Simulation summary

According to GGA-PBEsol, a (101̄0)-oriented MgRh₃In₂ surface (space group P3̄m1, #164) (3.9 Å film) has a density of states within about 0.2 eV of the Fermi level of 1.183 states/eV per atom.

According to DFT-LDA, a (100)-oriented Nb₄Ru₅Ir surface (space group P1̄, #2) (8.9 Å film) has a density of states within about 0.2 eV of the Fermi level of 0.753 states/eV per atom.

At the HSE level, a (0001)-oriented BaMo₃Te₃ surface (space group P6₃/m, #176) (11.4 Å film) shows a density of states within about 0.2 eV of the Fermi level of 0.411 states/eV per atom.

At the GGA-PBEsol level, HfNi₂Si₂ (space group P4/nmm, #129) shows a density of states within about 0.2 eV of the Fermi level of 0.435 states/eV per atom, a shear modulus (Hill average) of 71.79 GPa, a Young's modulus (Hill average) of 191.6 GPa, an elastic constant C11 of 280.8 GPa, an elastic constant C12 of 122.5 GPa and an elastic constant C13 of 173.2 GPa.

According to r2SCAN+SOC, a (100)-oriented Hf₂BN surface (space group Cmcm, #63) (8.3 Å film) (remark: doubtful) has a density of states within about 0.2 eV of the Fermi level of 0.423 states/eV per atom.

According to r²SCAN, a (110)-oriented Fe₂CoPtB₂ surface (space group Fmm2, #42) (5.5 Å film) has a density of states within about 0.2 eV of the Fermi level of 0.530 states/eV per atom, a spin polarisation near the Fermi level of -45.88 % and a largest spin moment on one atom of 3.084 μB.

At the r²SCAN level, a (100)-oriented ScRuPtSn surface (space group I4̄m2, #119) (4.3 Å film) shows a density of states within about 0.2 eV of the Fermi level of 0.326 states/eV per atom.

According to r²SCAN, a (101) film of Rh5Al (about 11 Å thick ({331} on the underlying cubic axes)) has a density of states within about 0.2 eV of the Fermi level of 1.164 states/eV per atom.

At the GGA-PBEsol level, the (100) surface of SrScAs (space group P4/nmm) (6.4 Å film) shows a density of states within about 0.2 eV of the Fermi level of 0.854 states/eV per atom.

According to AM05, a (010)-oriented ZrAuAl₂ surface (space group Cmcm, #63) (15.3 Å film) has a density of states within about 0.2 eV of the Fermi level of 0.643 states/eV per atom.

According to HSE, a (0001)-oriented Ir₃Cu₂ surface (space group R3̄m, #166) (10.7 Å film) has a density of states within about 0.2 eV of the Fermi level of 1.138 states/eV per atom.

According to DFT-LDA, TiTaNbRh (space group P4mm, #99) has a density of states within about 0.2 eV of the Fermi level of 0.710 states/eV per atom and a mean Fermi velocity of 3.816 10⁵ m/s.

At the GGA-PBEsol level, a (101̄0)-oriented In₂AlPAs₂ surface (space group P3̄m1, #164) (10.0 Å film) shows a density of states within about 0.2 eV of the Fermi level of 0.325 states/eV per atom.

According to r²SCAN, a (110)-oriented slab of ZrPtZnIn (about 9 Å thick) (remark: doubtful) has a density of states within about 0.2 eV of the Fermi level of 0.257 states/eV per atom.

At the HSE level, a (110)-oriented MgTiCuIn surface (space group P4mm, #99) (10.7 Å film) shows a density of states within about 0.2 eV of the Fermi level of 0.685 states/eV per atom.

According to GGA-PBEsol, WRh₃ (space group Pmmn, #59) has a density of states within about 0.2 eV of the Fermi level of 0.820 states/eV per atom, a shear modulus (Hill average) of 156.0 GPa, a Young's modulus (Hill average) of 402.2 GPa, a Poisson's ratio (Hill average) of 0.289, a longitudinal speed of sound in a polycrystal of 5.978 km/s and a transverse speed of sound in a polycrystal of 3.255 km/s.